* boron carbide (B4C) (Cm), interstitial As atom (As_i): G0W0 from r2SCAN + r2SCAN relaxation energies (remark: a lower state may be missing; the host's gap may be too narrow; not converged with the cell's size; not checked against measurements) (-1/-3) defect level above the top of the valence band 3.57 eV
* amorphous InGaZnO4 with 6.9 OH per nm², F atom (bonded to B, and to Ga of the surface) of intact adsorbed BF3, coverage 0.86 per nm²: HSE06 ΔSCF on r2SCAN+rVV10 geometries (remark: its lab check passed, but had no case like this; one small patch, and a learned potential made the glass; the surface is metastable, as it has a lower form; partly dissociated, with a bond stretched by over 18%; a bond of the surface opens) F 1s core-level binding energy (CLBE, from the surface's pre-adsorption vacuum level, aligned to one measured peak) 690.97 eV
* rough (010) surface of MnP-type PtSi with 0.5 ML of self-adatoms on random lattice sites, sample-averaged (N = 2), 134 Å² surface area per cell: r2SCAN + Boltzmann transport (remark: this method missed its lab check on pure metals) degree of diffuse electron scattering, 1 - p (0 when purely specular) 0.860, current-direction-averaged slope of film resistivity versus inverse thickness per surface, thick-film limit 25.04 μΩ cm nm, surface-scattering contribution to the resistivity–thickness product per surface, thick-film limit, current along [100] 24.12 μΩ cm nm, surface-scattering contribution to the resistivity–thickness product per surface, thick-film limit, current along [001] 25.97 μΩ cm nm
* free-standing 2H-WS2 ML with Nb at one W site and an H atom adsorbed beside it: r2SCAN+rVV10 (remark: the same atoms are lower as another defect; such values missed their lab check) (0/-1) defect level above the top of the valence band 2.10 eV, (0/-1) defect level below the bottom of the conduction band -0.13 eV, ε(0/-1) vs. vacuum -3.85 eV
* one H2 molecule on free-standing monolayer h-BN with a single B vacancy, in the van der Waals well: rev-vdW-DF2 on r2SCAN+rVV10 geometries (remark: the molecule can also react with the sheet) total spin magnetic moment 1 μ_B, size of the largest atomic moment that opposes the main one (in its PAW sphere) 0.38 μB, size of the largest atomic moment (in its PAW sphere) 0.52 μB
* unsupported (111) nanosheet comprising 4 cationic layers of orthorhombic Pca21-Hf0.5Zr0.5O2, polar axis along c, alternating Hf and Zr planes, 4 H2O adsorbed on each surface and 1 H⁺ transferred from the positive to the negative surface per 45 Å² cell: one-shot HSE06 on r2SCAN+rVV10 orbitals and geometries (remark: not checked against measurements) E_surf (mean of both faces, relative to the crystal and free H2O at 0 K) -0.17 J/m², E − E_ref (ref.: bulk monoclinic P21/c with isolated H2O at 0 K) 7.3 meV per cation, relative energy of the parent bulk polymorph, referenced to bulk monoclinic P21/c 66.1 meV per cation, cumulative H2O adsorption energy per cell on the initially bare film (negative if energetically favoured) -8.131 eV
* Rh vacancy defect on the CsCl-type RhAl(211) surface terminated by both Al and Rh atoms, unreconstructed surface: PBEsol (remark: the same calculation in r2SCAN missed its lab check on pure metals' adatoms; this ideal face wouldn't be stable in equilibrium) hopping barrier along [01-1] 2.50 eV, barrier height for migration crosswise to [01-1] 3.21 eV
* amorphous GaZnO_x (Ga/Zn = 1/2), Zn atom (neighbours O at 1.91, 1.94, 2.03 and 2.03 Å; nearest metal Zn at 2.95 Å; 5.06 Å from the defect) at an O vacancy holding one H (charge 0; as H on metal; the missing O was bonded to 1 Ga and 2 Zn; nearest metals Zn at 1.4 Å, Zn at 2.0 Å, Ga at 2.6 Å, Ga at 3.2 Å and Zn at 3.5 Å): HSE06 on r2SCAN geometries (remark: not checked against measurements; a learned potential made the glass; the isotropic part lacks core polarization; this form is never the stable one in HSE06) isotropic value of the ⁶⁷Zn hyperfine A tensor 10.4 MHz, smallest-magnitude principal value of the ⁶⁷Zn hyperfine tensor 9.4 MHz, intermediate-magnitude principal value of the ⁶⁷Zn hyperfine tensor 9.9 MHz, zinc-67 principal hyperfine parameter A of largest magnitude 12.0 MHz
* decomposition of adsorbed MoO(CH3)F3 to adsorbed MoOF3 and adsorbed CH3 on the Mo(110) surface: rev-vdW-DF2 (remark: this method puts whole depositions too far uphill) reaction energy with each species adsorbed separately -0.71 eV
* molybdenum phosphide (MoP) (P-6m2), freestanding 1.75 nm thick membrane with (0001) surface orientation, made, thickness 11 atomic layers, two Mo-terminated surfaces, plus an ordered top-side F adlayer, areal density 5.5 at./nm², T = 300 K, I ∥ [11-20]: r2SCAN (remark: not checked against measurements) ballistic Landauer conductance per width 12.1 G₀/nm, specific ballistic conductance G_b/A 0.534 ×10¹⁵ S/m², bulk-normalized ballistic conductance per area 0.891, electrical conductivity normalized to the bulk value for the same constant relaxation time 0.511, ballistic conductance normalised by that of the bare film for the same transport direction 0.966
* ordered Sc0.125Al0.875N (Cm), Fe-on-Sc substitution (Fe_Sc), alloy with ordered site occupancies: r2SCAN (remark: this charge state isn't settled) d_NN(Fe–N) at q = +2 1.83 Å, off-center displacement of Fe (charge state +2) 0.02 Å
* hydrolysis of the Si–N bond in the silicon nitride cluster model Si(OH)3-N(SiH3)2 by water in aqueous solution, microsolvated by 3 additional waters, in pure water, associative channel: ωB97M-V/SMD//B3LYP-D4 (remark: this method missed its lab check; ωB97M-V's Si-N barriers are far below those from measured etch rates) ΔG‡(25 °C, largest rise from reactants or any earlier minimum) 102.1 kJ mol⁻¹, log10(k_Eyring/s⁻¹) per bond at 25 °C in pure water -5.1
* gaseous TeCl(NEtMe), name: chloro(ethylmethylamido)tellurium: ωB97X-D3(BJ) Hirshfeld charge of the tellurium atom 0.24 e, Hirshfeld charge of the chlorine atom -0.21 e, net Hirshfeld charge on the ethylmethylamide ligand -0.03 e
* clean W(110) surface, MoCl5 adsorbed on a full inhibitor layer of pyrrole (bound by pyrrole → C4H4N* + ½ H2; 4.7 per nm²), slab cell with a surface area of 1.48 nm²: rev-vdW-DF2//r2SCAN+rVV10 (remark: not checked against measurements; the adsorbed precursor is ionized, so this holds only at about one per cell) molecular adsorption energy, E(surface + molecule) − E(surface) − E(molecule) -1.91 eV
* transfer of one H atom from adsorbed Cp to the Ni(111) surface to leave adsorbed cyclo[CCHCHCHCH]: RPBE//rev-vdW-DF2 transition-state energy relative to the adsorbed reactant 1.28 eV
* the aqueous cleavage of the Si-H bond of SiF3-H by HF2⁻, 3 further explicit waters, etchant at 1 mol/L, an alternative to the lowest path found, associative path: DLPNO-CCSD(T)/CBS//B3LYP-D4 plus ωB97M-V/SMD solvation (remark: this method missed its lab check; rough, as a constrained structure stands in for a saddle) ΔG‡(25 °C, largest rise from reactants or any earlier minimum) 32.9 kJ mol⁻¹
* bixbyite In2O3 (Ia-3), interstitial N, charge +2, C1 symmetry, local vibrational mode: the highest of 3: HSE06 at r2SCAN's lattice (remark: its lab check passed, but had no case like this) vibrational frequency in the harmonic approximation 1218 cm-1
* gaseous SnF3Cl, name: chlorotrifluorotin: binary-encounter-Bethe (BEB) theory on Hartree-Fock orbitals with an ωB97M-V threshold (remark: not checked against measurements) electron-impact ionization rate constant (Maxwellian EEDF, T_e = 2 eV) 3.9e-17 m³/s, electron-impact ionization rate constant (Maxwellian EEDF, T_e = 3 eV) 5.4e-16 m³/s, electron-impact ionization rate constant (Maxwellian EEDF, T_e = 5 eV) 5.4e-15 m³/s, electron-impact ionization rate constant (Maxwellian EEDF, T_e = 10 eV) 3.9e-14 m³/s
* the reaction CH2CH* → C2H2* + H* on Si-terminated Mo5Si3(110): RPBE//rev-vdW-DF2 (remark: the barrier may be too low, as DFT didn't follow the whole path) transition-state energy relative to the adsorbed reactant 0.83 eV
* bare RuAl(110), surface Ru atom (bonded to 6 Al and 4 Ru, and to I of the adsorbate; 0.1 Å above the adsorbate-free surface's top heavy atom; one of 4 alike) beside intact adsorbed SiI4, coverage 1.00 per nm²: PBEsol ΔSCF on r2SCAN+rVV10 geometries (remark: its lab check passed, but had no case like this; at best metastable, as a reacted form is lower) Ru 3d5/2 CLS relative to the substrate component -0.01 eV
* an extra Mg atom in densified amorphous SiO2, charge +1, mean over cells' lowest sites: r2SCAN (remark: the glass is a bond-switching model; charge or spin leaves the guest in some cells) net Bader charge of Mg 1.79 e, total magnetic moment 1 μ_B
* 4H-silicon carbide (P6_3mc), O–F defect pair (O_i–F_i), 4H polytype, charge 0, spin 1/2, about Cs symmetry, nucleus: O with 1 C at 1.40 Å and 2 Si at 1.75 to 1.76 Å, part of the defect, 1.4 Å from the atom with the most spin: r2SCAN on HSE06 geometries (remark: this charge is never the stable one) oxygen-17 quadrupole coupling constant (QCC) 8.38 MHz, spin density integrated over the atom's Voronoi cell 0.059 electrons
* bare (0001) facet of β-phase Si3N4, band of the antisymmetric Si-N stretch of N bonded to Hf and two Si (mixed with the Hf-N stretch of N bonded to Hf and two Si; one mode per cell) at the reacting site after the step Hf(NEtMe)4 → Hf(NEtMe)3* + NEtMe*, A_cell = 1.5 nm²: rev-vdW-DF2 (remark: not checked against measurements; the product may have lower forms) absolute IR intensity A per cell (E-field perpendicular to the surface) 75 km/mol
* amorphous InZnO_x (In/Zn = 1/1), O atom (bonded to 3 In and 1 Zn; 3.45 Å from the defect) at an O vacancy holding one H (charge +1; as H on metal; the missing O was bonded to 2 In and 1 Zn; nearest metals In at 2.0 Å, Zn at 2.1 Å, In at 2.2 Å, In at 3.1 Å and Zn at 3.7 Å): LAK on r2SCAN geometries (remark: such values missed their lab check; a learned potential made the glass) C_Q (e²qQ/h) of ¹⁷O -2.44 MHz